optB88-vdW//rev-vdW-DF2 predicts that the dissociation of adsorbed SiO into adsorbed O and Si on Al-terminated Al3Ta(110) (remark: not checked against measurements) has a reaction energy (each species adsorbed separately) of -0.32 eV.
r2SCAN+rVV10 gives a polar o-phase (Pca21) HfO2 (111) film with 8 layers of metal ions and vacuum on both sides (c as the polar axis, uptake of 4 H2O per surface plus transfer of 1 H⁺ from the positive to the negative surface, cell area 45 Å²) (remark: not checked against measurements) a change from the bulk in the spacing between cation layers 1 and 2 (counted from the polarization's positive face) of 0.1 %, a change from the bulk in the spacing between cation layers 2 and 3 (counted from the polarization's positive face) of 0.0 %, a change from the bulk in the spacing between cation layers 3 and 4 (counted from the polarization's positive face) of 0.0 %, a change from the bulk in the spacing between cation layers 4 and 5 (counted from the polarization's positive face) of 0.0 %, a change from the bulk in the spacing between cation layers 5 and 6 (counted from the polarization's positive face) of 0.0 % and a change from the bulk in the spacing between cation layers 6 and 7 (counted from the polarization's positive face) of 0.0 %.